1. TiNb2Hf2C5 (#160), neutral hafnium vacancy defect (VHf) (site 2 of 2), 40-atom cell, chemical potentials of the pure elements: r²SCAN-L (remark: doubtful: it includes the strain energy of another functional's geometry) E_f 6.32 eV
2. HfPtPd2 (I4/mmm), (100) surface, 9.9 Å film: r²SCAN electron work function 4.29 eV
3. AlIrRuZr (#216), (110) surface, t_film = 4.4 Å: HSEsol (remark: doubtful: it includes the strain energy of another functional's geometry) surface energy per unit area 2.56 J/m²
4. Ag2GeS3 (#8), cadmium dopant on a silver site (CdAg), site fraction 1/12: r²SCAN cell parameter a 6.984 Å, b lattice parameter 11.77 Å, c-axis length 6.598 Å, average distance from the dopant site to its 4 nearest neighbors 2.558 Å, change in average atomic volume 0.986 %
5. AgAl3As2Te2 (P-4m2): GW (G0W0 from HSE06) calculated maximum gap around the Fermi energy 1.619 eV, calculated energy separation between the highest filled and lowest empty states 1.619 eV
6. Pt6CrY (#123): PBEsol DOS within ~0.4 eV of EF 0.948 states/eV per atom, spin polarisation of the electronic states near the Fermi level 45.05 %, maximum site-projected spin moment 2.567 μB
7. Ba3NiSb2O9 (P-3m1), neutral Ba vacancy (site 1 of 2), 30-atom cell: r²SCAN+rVV10 total spin magnetic moment of the cell 6 μB, maximum site-projected spin moment 1.897 μB
8. Pt4Th3 (#148), neutral platinum vacancy defect (VPt) (site 3 of 3), 28-atom cell, Th-rich growth conditions: MS-PBEl (remark: doubtful: it includes the strain energy of another functional's geometry) E_f 0.39 eV
9. GeSe2 (I-42d), S substituting for Se, 1 in 32: HSE06 cell parameter a 6.004 Å, c-axis length 9.505 Å, average distance from the dopant site to its 2 nearest neighbors 2.241 Å, change in average atomic volume -0.409 %
10. NbCr6SnGe5 (P-6m2): TM DOS within ~0.4 eV of EF 0.926 states/eV per atom
11. PdAu2Zn2 (R-3m): r²SCAN heat of formation -0.33 eV per atom
12. Ca2ZnNBi (P21/m): r²SCAN mean Bi–neighbor distance (2 nearest neighbors) 2.632 Å
13. NbZrHf2S8 (#164), antimony dopant on a sulfur site (SbS) (site 1 of 4), site fraction 1/24: r²SCAN+SOC (remark: doubtful: it includes the strain energy of another functional's geometry) energy of substitution 3.45 eV
14. BiCsSSe (#160): r²SCAN+rVV10 (remark: doubtful) reciprocal of the direction-averaged inverse hole effective mass 0.758 mₑ
15. CdMgSeTe (#9), (010) surface, t_film = 4.4 Å: HSE06 E_vac − E_VBM 6.41 eV
16. InTi3N (#65), boron dopant on a nitrogen site (BN), site fraction 1/6: WC DOS within ~0.4 eV of EF 0.687 states/eV per atom